Computed values

When In₂Al₂AsBi₃ (space group P3m1) is calculated with r²SCAN, the density is 6.249 g/cm³, the mean distance to the nearest neighbour is 2.695 Å, the lattice constant a is 4.510 Å, the lattice constant c is 14.86 Å and the mean distance from the Bi site to its 4 nearest neighbours is 2.809 Å. When Ba2SrAs2 (space group P-3m1) is calculated with HSE, the calculated smallest direct gap is 1.213 eV. When La3BiAs2 (space group Immm) is calculated with r2SCAN+SOC, the density of states within about 0.2 eV of the Fermi level is 0.118 states/eV per atom. We ran LC-ωPBE on Y₂C₃N₆ (space group C2/m) (+1.2% (001) biaxial strain) and found that its volume is 12.9 Å³ per atom. When ordered Mg₀.₅Zn₀.₅RuGa (space group P3̄m1) is calculated with GGA-PBEsol, the bulk modulus is 151 GPa. We ran HSE on FrLi₃S₂ (space group P3̄m1) (+1% (101̄0) biaxial strain) and found that its calculated smallest direct gap is 3.679 eV. We ran mBJ on Ga7AlN8 (space group P3m1) and found that its calculated band gap is 3.25 eV. When MgInGaTe₄ (space group I4̄) is calculated with PET-OMat-S (machine-learned potential), the volume is 34.9 Å³ per atom. When Ti₃Zn₂Ga (space group P4/mmm) is calculated with vdW-DF3-opt2, the volume is 15.1 Å³ per atom. We ran revM06 on ordered KSe₀.₅S₀.₅ (space group P6₃mc) (+1.5% (0001) biaxial strain) and found that its calculated band gap is 3.87 eV. When ordered Sn₀.₂₅Si₀.₂₅Ge₀.₅ (space group P3m1) is calculated with r²SCAN (remark: without LO-TO splitting), the highest zone-center phonon is 389 cm⁻¹. When CrGeS₂ (space group R3̄m) (with the lattice vectors of CrSnS₂) is calculated with LDA, the density of states within about 0.2 eV of the Fermi level is 0.630 states/eV per atom, the mean Fermi velocity is 3.258 10⁵ m/s, the spin polarisation near the Fermi level is 77.27 % and the largest spin moment on one atom is 2.749 μB.